{"formula": "tetragonal CuMg₂Sc", "sg": "I4/mmm, #139", "xc": "r2SCAN", "C_abs/V of a small sphere in water (400–700 nm) [μm²/μm³]": 26, "C_abs/V of a small sphere in water (700–1350 nm) [μm²/μm³]": 5.7}